formula, system, method, remark, result
Ti-site V in amorphous Ti42Si8N50, site-averaged, PBEsol on r2SCAN geometries, not checked against measurements; a learned potential made the glass; sites were chosen for an easy hop of the host's atom, binding energy to a neighbouring Ti vacancy (positive if they attract) 0.10 eV
Sn on Ti's site in amorphous Ti47N33O20, mean over sites, r²SCAN, not checked against measurements; a learned potential made the glass; only 2 sites gave a value; sites were chosen for an easy hop of the host's atom, binding energy to a neighbouring Ti vacancy (positive if they attract) 0.21 eV; activation energy of the vacancy hop relative to Ti's own (barrier difference less binding) -0.57 eV
Li on Ti's site in amorphous Ru50Ti50, mean over sites, PBEsol on r2SCAN geometries, not checked against measurements; a learned potential made the glass; only 1 site gave a value; sites were chosen for an easy hop of the host's atom, binding energy to a neighbouring Ti vacancy (positive if they attract) -0.08 eV; barrier to hop into a neighbouring Ti vacancy 0.58 eV
Ag_Ti substitutional defect in amorphous Ti42C17N41, site-averaged, r²SCAN, not checked against measurements; a learned potential made the glass; some hops differ from the host atom's; only 1 site gave a value; sites were chosen for an easy hop of the host's atom, binding energy to a neighbouring Ti vacancy (positive if they attract) 0.95 eV
Pd_Ti substitutional defect in amorphous Ti42Si8N50, site-averaged, RPBE on r2SCAN geometries, not checked against measurements; a learned potential made the glass; some hops differ from the host atom's; only 2 sites gave a value; sites were chosen for an easy hop of the host's atom, binding energy to a neighbouring Ti vacancy (positive if they attract) -0.14 eV